Simulation summary

With transition-state theory on HSE06-D3(BJ)//r2SCAN+rVV10, we obtain for the reaction O-H* + Si2H6 → O-SiH3* + SiH4 on amorphous SiO2 with 4.1 OH/nm² (in-plane cell area 1.45 nm², pressure of the gas 10 Pa) (remark: r2SCAN+rVV10 missed its lab check on sticking probabilities; a higher saddle may lie on the way; an unconfirmed saddle; one patch of a glass that a learned potential made; the slab has a lower form; with estimated vibrations) a log10 of the net rate per site in s⁻¹, ignoring competing reactions (150 °C) of -14.7, a log10 of the net rate per site in s⁻¹, ignoring competing reactions (250 °C) of -11.8, a log10 of the net rate per site in s⁻¹, ignoring competing reactions (350 °C) of -9.9 and a log10 of the net rate per site in s⁻¹, ignoring competing reactions (450 °C) of -8.4.
With binary-encounter-Bethe (BEB) theory on Hartree-Fock orbitals with an ωB97M-V threshold, we obtain for gaseous GeH3(CF3) (name: (trifluoromethyl)germane) (remark: not checked against measurements) a total electron-impact ionization cross section at 12 eV of 0.0101 Å², a total electron-impact ionization cross section at 15 eV of 0.441 Å², a total electron-impact ionization cross section at 20 eV of 1.69 Å², a total electron-impact ionization cross section at 30 eV of 4.34 Å², a total electron-impact ionization cross section at 50 eV of 6.94 Å² and a total electron-impact ionization cross section at 70 eV of 7.84 Å².
With r2SCAN-D4/SMD//B3LYP-D4, we obtain for the reaction of H2O2 with Si(OH)3(SiH2OH) in water to give H2O and Si(OH)3(OSiH2OH) (solutes in molecular (undissociated) form, 1 M in pure water, implicit solvation only) (remark: checked against only a few measurements) a Gibbs energy of reaction at 25 °C of -573.9 kJ/mol.
With RPBE//rev-vdW-DF2, we obtain for the reaction Ru(C2H5)Cp(CO)2* + H* → RuCp(CO)2* + C2H6* on Ru(0001) precovered with 7.5 H per nm² (surface cell area 1.59 nm²) (remark: the path may rise further; only an estimate, as no saddle converged) an activation barrier from the separately adsorbed reactants of 1.05 eV.
Calculations on the reaction [C2H2N3]H* + MoCl5 → [C2H2N3]MoCl4* + HCl at a full inhibitor layer of 1,2,4-triazole (bound by triazole + OH* → C2H2N3* + H2O; 2.7 per nm²), less one molecule per cell, on amorphous Al2O3 with 7.2 OH/nm² (1.11 nm² supercell) with r2SCAN+rVV10 (remark: an unconfirmed saddle; one patch of a glass that a learned potential made; the slab has a lower form) yield a reacting H-Cl distance at the transition state of 1.45 Å, a reacting Mo-N distance at the transition state of 2.27 Å, a reacting N-H distance at the transition state of 1.50 Å and a reacting Mo-Cl distance at the transition state of 2.67 Å.
Calculations on an O atom (bonded to 2 In and 2 Zn at 1.96 to 2.23 Å) in amorphous oxide of In and Zn in the atomic ratio 1:2 (quenched sample no. 1, free of defects) with HSE06 on r2SCAN geometries (remark: such values missed their lab check; a learned potential made the glass) yield a quadrupole coupling C_Q of ¹⁷O of -1.81 MHz.
With HSE06 on r2SCAN geometries, we obtain for an In atom (with a share of the trapped electrons; neighbours O at 2.19, 2.19, 2.25, 2.25 and 2.28 Å; nearest metal Zn at 3.01 Å; 3.05 Å from the defect) at interstitial H (charge -1; as a hydroxyl; nearest metals Ga at 2.3 Å, Zn at 2.4 Å, Zn at 2.7 Å, Zn at 2.8 Å and In at 3.0 Å) in In-Ga-Zn oxide (amorphous, 1:3:6 metal atomic ratio) (remark: such values missed their lab check, which had only other elements; a learned potential made the glass; metals trap two of the electrons, and in HSE06 such forms are almost never as stable as charge +1) a quadrupole coupling C_Q of ¹¹⁵In of -84 MHz and a field-gradient asymmetry η of 0.55.
Calculations on interstitial H next to interstitial H in monoclinic HfO2 in P21/c (in its lowest form at each charge) with r²SCAN (remark: the pair may not be bound; not checked against measurements) yield a relaxation volume (charge +2, Fermi level at the valence band top) of 0.2 Å³, a relaxation volume (charge +2, Fermi level at the conduction band bottom) of 1.9 Å³, a slope of the formation energy with tensile biaxial strain in the (001) plane (charge +2, Fermi level at the valence band top) of -75 meV/% and a slope of the formation energy with tensile strain under uniaxial stress along [100] (charge +2, Fermi level at the valence band top) of 51 meV/%.